Simulation summary

| Compound | Symmetry | Case | Method | Remark | Result |
|---|---|---|---|---|---|
| B4 ZnO | - | nitrogen at an interstitial site, charge +2, spin 1/2, about Cs symmetry, nucleus: Zn with 3 O at 1.89 to 1.96 Å and 1 N at 1.97 Å, 1.97 Å from the atom with the most spin | PBEsol on HSE06 geometries | this charge is never the stable one; the isotropic part lacks core polarization | isotropic ⁶⁷Zn hyperfine coupling a -11.3 MHz; axial ⁶⁷Zn hyperfine coupling b (A∥ = a + 2b) 0.76 MHz |
| V_O with 2 added F near the a-Al₂O₃/a-InGaZnO₄ interface | - | d_int = 0.2 Å (in a-InGaZnO₄, from interface #1) | HSE06 hybrid DFT | one site in one model; a metastable level; this method missed its lab check | transition level above valence band of amorphous InGaZnO4 (+2/+1) 1.68 eV; transition level above valence band of amorphous InGaZnO4 (+1/0) 0.99 eV |
| hexagonal La₂O₃ | - | tungsten at an interstitial site | HSE06 hybrid DFT | a lower state may be missing; spin-orbit coupling matters here, and is left out; less sure for a partly filled d or f shell; r2SCAN misplaces the host's 4f levels; an unsure finite-size correction; the host's gap may be too narrow; this method missed its lab check | transition level above valence band (+6/+4) 2.42 eV; transition level below conduction band (+6/+4) 2.85 eV |
| HfO₂ | No. 29 | nitrogen atom occupying an oxygen lattice site adjacent to an oxygen-site vacancy, charge 0, spin 1/2, on the O site with 3 Hf at a mean 2.10 Å and the O site with 4 Hf at a mean 2.18 Å, about C1 symmetry, nucleus: Hf with 5 O at 2.03 to 2.24 Å and 1 N at 2.07 Å, 3.94 Å from the atom with the most spin | DD-PBE0 on HSE06 geometries | the electron may be partly the host's own | net spin on the atom (in its Voronoi cell) 0.135 electrons |
| low-density amorphous structure of InGaZnO₄ at 5.53 grams per cubic centimetre | - | In atom (with a share of the trapped electrons; neighbours O at 2.06, 2.15 and 2.49 Å; nearest metal Zn at 2.56 Å; 1.89 Å from the defect) at an O vacancy holding one H (charge -1; as H on metal; the missing O was bonded to 1 In and 2 Zn; nearest metals Zn at 1.2 Å, In at 1.9 Å, Zn at 2.1 Å, Ga at 3.1 Å and Zn at 3.7 Å) | r2SCAN meta-GGA | a learned potential made the glass; metals trap two of the electrons, and in HSE06 such forms are almost never as stable as charge +1; includes a lasting rearrangement of the glass | gain of s electrons in the atom's sphere (relative to the same atom without the defect) 0.24 |
| cristobalite-like GeSe₂ | No. 122 | copper at an interstitial site | r2SCAN+rVV10 | this charge state isn't settled | distance from the Cu atom to its nearest neighbour, Se (charge +1) 2.43 Å; distance from the Cu atom to its nearest neighbour, Se (charge -1) 2.35 Å |
| bare Ru(0001) | - | reaction [C6H15O3Si]* + HfI4 → I* + [C6H15O3Si]HfI3* at a full inhibitor layer of trimethoxy(propyl)silane (bound by Si(nPr)(OMe)3 → SiC6H15O3* + ½ H2; 1.9 per nm²), 1.57 nm² cell | rev-vdW-DF2//r2SCAN+rVV10 | not checked against measurements; other bonds change too | reaction energy (from the separated reactants to the adsorbed products) -2.76 eV |
| diamond cubic Si | No. 227 | vanadium at an interstitial site, 0 charge state, S = 5/2, nearly tetrahedral (Td) symmetry | HSE06 hybrid DFT | the ground state is unsure | net spin on all the Si atoms 2.06 electrons; net spin on all the V atoms 2.94 electrons |
| Ni | Fm-3m | O trapped at a vacancy, ferromagnetic, O next to 4 Ni, including the vacancy's formation, O taken from O2 gas | PBEsol on rescaled RPBE geometries | not checked against measurements | solution energy (without zero-point energy) 0.77 eV; solution energy (with zero-point energy from RPBE) 0.78 eV |
| bare Mo(110) surface | - | reaction GaMe3 → C3H8Ga* + H* (by C-H scission; GaMe3 = trimethylgallium) at a full inhibitor layer of aniline (bound by aniline → C6H6N* + ½ H2; 2.6 per nm²), 1.54 nm² supercell, gas pressure 10 Pa | transition-state theory on rev-vdW-DF2//r2SCAN+rVV10 | not checked against measurements; the inhibitors move aside, over an unknown barrier; with estimated vibrations | log10 of the net rate per site in s⁻¹, ignoring competing reactions (150 °C) -17.1; log10 of the net rate per site in s⁻¹, ignoring competing reactions (250 °C) -14.1; log10 of the net rate per site in s⁻¹, ignoring competing reactions (350 °C) -12.0 |
| SiH3(NMe2) adsorbed on fluorinated bixbyite Y2O3(111), with 3.1 bridging F per nm² | - | undissociated, 0.52 molecules/nm² | rev-vdW-DF2//r2SCAN+rVV10 | not checked against measurements | adsorption energy (negative if bound) -1.12 eV |
| Ne + Xe system (two neutral atoms in free space) | - | b = 0 trajectory on the lowest electronic state found, as a function of relative translational energy | scalar-relativistic Hartree-Fock | the same calculation in r2SCAN missed its lab check on noble gases' repulsion below 80 eV | distance of closest approach (at 1000 eV) 0.509 Å; distance of closest approach (at 3000 eV) 0.3382 Å |
| stack of monoclinic ZrO2(010) between TiN(001) electrodes | - | interface number 1 | LAK | one small model of the interface; the same calculation in HSE06 failed its lab check on electron barriers | hole barrier from the Fermi level to the oxide's VBM 3.90 eV |
| OH-covered amorphous SiO₂ (4.1 nm⁻²) | - | etch step (*O)SiF3 + HF(g) → *OH + SiF4(g) (HF breaking the last Si-O back bond; once the site has reacted with 2 HF), Si site with initial d(Si–F) = 1.57, 1.57, 1.57 Å and d(Si–O) = 1.59 Å, 1.45 nm² supercell | rev-vdW-DF2//r2SCAN+rVV10 | r2SCAN+rVV10 missed its lab check on barriers; one patch of a glass that a learned potential made; one site of one small amorphous model; the surface is metastable, as it has a lower form | activation barrier (from the adsorbed state) 1.41 eV; transition-state energy (relative to the separated reactants) 0.68 eV; reverse barrier (from the adsorbed products) 0.91 eV |
| NH₂/NH-terminated β-Si₃N₄(0001) (6.0 NH₂ nm⁻², 6.0 NH nm⁻²) | - | band of the rock of NH2 bonded to Si (7 modes per cell) at the reacting site before the step N-H* + MoCl5 → N-MoCl4* + HCl, supercell cross-section 1.5 nm² | DFT (PBEsol) | such values missed their lab check in r2SCAN+rVV10 | harmonic wavenumber (intensity-weighted mean) 864 cm-1 |
| [PbCl₃]⁻(aq) | - | trigonal pyramidal, spin multiplicity 1 | B3LYP-D4/C-PCM with no outer waters | - | highest harmonic wavenumber 210 cm-1 |
| amorphous InZnO_x (In/Zn = 1/1) | - | O atom (bonded to 1 In and 3 Zn at 1.95 to 2.11 Å), quenched, defect-free, sample ID 4 | r2SCAN meta-GGA | such values missed their lab check; a learned potential made the glass | quadrupole coupling C_Q of ¹⁷O -2.52 MHz; field-gradient asymmetry η 0.87 |
| single Mo adatom on Mg-substituted Cu(111) (Mg in 1/4 of the top layer) | - | - | RPBE | not checked against measurements; the added element's arrangement is assumed | hopping diffusion barrier in the easiest direction 0.567 eV; barrier for exchange with a surface atom 0.707 eV |
| sublimation 1/2 Zr2(NMe2)8(s) → ZrC8H24N4(g) | - | molecular crystal, SG C2/c, 2 f.u./primitive cell, hypothetical packing modeled on the Hf analog | rev-vdW-DF2 | this method missed its lab check on differences between like compounds | change in zero-point energy on sublimation -8.7 kJ/mol |
| zinc-blende SiGe | F-43m | interstitial F, an ordered alloy, charge 0, spin 1/2, about Cs symmetry, nucleus: Si with 4 Ge at 2.38 to 2.40 Å, 5.51 Å from the atom with the most spin | HSE06 hybrid DFT | this charge is never the stable one | net spin on the atom (in its Voronoi cell) 0.024 electrons; net s spin on the atom (in its PAW sphere) 0.004 electrons; net p spin on the atom (in its PAW sphere) 0.008 electrons |
| rutile SnO₂ | No. 136 | nitrogen atom occupying an oxygen lattice site, charge +2, spin 1/2, about C1 symmetry, nucleus: N with 1 O at 1.40 Å and 2 Sn at 2.06 to 2.25 Å, part of the defect and with the most spin | DD-PBE0 on HSE06 geometries | this charge is never the stable one | isotropic ¹⁴N hyperfine coupling a 43.2 MHz; axial ¹⁴N hyperfine coupling b (A∥ = a + 2b) 41.2 MHz; quadrupole coupling eQVzz/h of ¹⁴N -5.11 MHz; net spin on the atom (in its Voronoi cell) 0.795 electrons |
| Al₂O₃ in non-crystalline form | - | reaction Al-O + HCl → Al-Cl + H-O of one molecule with one Al-O bond, after reaction at a single typical 1.77 Å bond, target Al originally 5-fold coordinated by O, leaving O 3-fold by Al at 130° and 134° to the bond | r2SCAN+rVV10 | a learned potential made the glass; other bonds change too; the molecule falls apart with no barrier; the attacked bond doesn't fully break | distance from the attacked Al to the leaving O 1.77 Å; distance from the attacked Al to the molecule's Cl 2.30 Å; distance from the molecule's Cl to the transferred H 3.40 Å; distance from the leaving O to the transferred H 0.98 Å |
| amorphous GaZnO_x (Ga/Zn = 1/2) | - | O atom (bonded to 4 Zn; 3.94 Å from the defect) at an O vacancy holding one H (charge -1; as H on metal; the missing O was bonded to 2 Ga and 1 Zn; nearest metals Zn at 1.6 Å, Ga at 1.8 Å, Zn at 3.0 Å, Ga at 3.2 Å and Zn at 3.3 Å) | LAK on r2SCAN geometries | such values missed their lab check; a learned potential made the glass; metals trap two of the electrons, and in HSE06 such forms are almost never as stable as charge +1 | quadrupole coupling C_Q of ¹⁷O -2.19 MHz |
| gas-phase reaction MoCl5 + HF → MoFCl4 + HCl | - | - | ωB97M(2)//PBE0-D3(BJ) | not checked against measurements | reaction enthalpy at 298 K -8.9 kJ/mol |